r²SCAN run on CsKGaInCl6 (R3) finished: static dielectric constant = 14.8
r²SCAN run on Be3Cd2Zn2Te7 (R3m) finished: mean electron effective mass = 0.16 m_e
GGA-PBEsol run on Au2Ni2AsP (P4mm) finished: volume = 14.6 Å³/atom
MS1 run on ScTiAl6 (P-6m2) finished: calculated band gap = 0.00 eV
MACE-MPA-0 (machine-learned potential) run on BaSnHgO2Cl2 (Cm) finished: shear modulus (Hill average) = 12.82 GPa, Young's modulus (Hill average) = 33.44 GPa, Poisson's ratio (Hill average) = 0.305, longitudinal speed of sound in a polycrystal = 2.881 km/s, transverse speed of sound in a polycrystal = 1.527 km/s, elastic Debye temperature = 175.8 K
r²SCAN run on LiNa2SbSeS3 (Cm) finished: mean distance from the Li site to its 18 nearest neighbours = 3.675 Å
GGA-PBEsol run on SiSn (P-4m2) finished: volume = 26.7 Å³/atom
r²SCAN run on InGa4As3NSb (Cm) finished: volume = 22.1 Å³/atom